When a Pᵢ center in In₂Ba₃P₄ [C2/c, monoclinic] (in the growth regime where the defect forms most readily) is calculated with r2SCAN+rVV10 with HSE06 band edges, the defect formation energy at mid-gap is 0.83 eV.
We ran r2SCAN with HSE06 band edges on Ti on Ag's site in Ag2Ti4O9 [C2/m] (site 4i at 0.02 0 0.38, in equilibrium with the phases into which the crystal would decompose) (remark: further charges may be stable) and found that its defect formation energy at mid-gap is 5.59 eV.
We ran r2SCAN with HSE06 band edges on a F_O center in ZrP₂O₇ [Pnnm, orthorhombic] (8h site at (0.2, 0.93, 0.27), under the most favorable growth conditions for the defect) (remark: The perfect crystal gains by a distortion that a defect or a carrier set off in another calculation, so it is probably unstable at 0 K, and these numbers are for the undistorted form) and found that its defect formation energy at mid-gap is 0.36 eV.
We ran r2SCAN+rVV10 with HSE06 band edges on a Vac_Zn center in stannite ZnCu₂SiTe₄ (in the growth regime where the defect forms most readily) (remark: further charges may be stable) and found that its defect formation energy at mid-gap is 0.26 eV.
We ran r2SCAN with HSE06 band edges on a Fe_Ge center in CaGeSiO₅ [C2/c, monoclinic] (in the growth regime where the defect forms most readily) (remark: further charges may be stable) and found that its defect formation energy at mid-gap is 0.45 eV.
We ran r2SCAN with HSE06 band edges on a F_O center in MgGeO₃ [Pbca, orthorhombic] (8c site at fractional coordinates (0.03, 0.69, 0.49), growth optimized for forming this defect) and found that its defect formation energy at mid-gap is 0.13 eV.
We ran r2SCAN with HSE06 band edges on a Mgᵢ center in MgSO₄ [Pnma, orthorhombic] (in the growth regime where the defect forms most readily) (remark: further charges may be stable) and found that its defect formation energy at mid-gap is 2.66 eV.
We ran r2SCAN with HSE06 band edges on N on O's site in La2MgGeO6 [R-3] (in the growth that favours it most) and found that its defect formation energy at mid-gap is 2.00 eV.
When a Vac_Li center in ReLi₅O₆ [C2/m, monoclinic] (4h site at (0, 0.17, 0.5), under the most favorable growth conditions for the defect) is calculated with r2SCAN with HSE06 band edges, the defect formation energy at mid-gap is 1.51 eV.
We ran r2SCAN with HSE06 band edges on P on Si's site in orthorhombic BeSiN2 [Pna21] (in the growth that favours it most) (remark: further charges may be stable) and found that its defect formation energy at mid-gap is 0.34 eV.
We ran r2SCAN+rVV10 with HSE06 band edges on a Vac_Zn center in ordered ZnTe₀.₅Se₀.₅ [Cm, monoclinic] (2a site, fractional coordinates 0, 0, 0, growth limit where the defect forms most readily) (remark: further charges may be stable) and found that its defect formation energy at mid-gap is 0.74 eV.
When a Mg_Sn center in chalcopyrite SnMgAs₂ (in the growth regime where the defect forms most readily) is calculated with r2SCAN+rVV10 with HSE06 band edges, the defect formation energy at mid-gap is 1.54 eV.
When a Hᵢ center in Ba₂GeTe₂Se₂ [P2₁/m, monoclinic] (in the growth regime where the defect forms most readily) is calculated with r2SCAN+rVV10 with HSE06 band edges (remark: further charges may be stable), the defect formation energy at mid-gap is 1.61 eV.
We ran r2SCAN with HSE06 band edges on a Mg_Hg center in HgMgSi₂P₄ [I4̄, tetragonal] (in the growth regime where the defect forms most readily) and found that its defect formation energy at mid-gap is -0.05 eV.
We ran r2SCAN+rVV10 with HSE06 band edges on a Vac_Tc center in Tc₃Se₄I [P2₁/c, monoclinic] (crystallographic site 4e at (0.04, 0.06, 0.66), synthesis conditions most favoring the defect) (remark: further charges may be stable) and found that its defect formation energy at mid-gap is 4.00 eV.
We ran r2SCAN+rVV10 with HSE06 band edges on interstitial H in MgHg3Se4 [P-43m] (in the growth that favours it most) and found that its defect formation energy at mid-gap is 0.83 eV.